Simulation summary

| compound | symmetry | system | theory | density of states within about 0.4 eV of the Fermi level [states/eV per atom] |
|---|---|---|---|---|
| TiMo3S2Te6 | P3m1 | - | HSE06 hybrid DFT | 0.155 |
| WPd4Au | Pmmm | Ni substituting for Pd (next to 4 Au, 7 Pd and 1 W), 1 in 24 | GAM | 0.613 |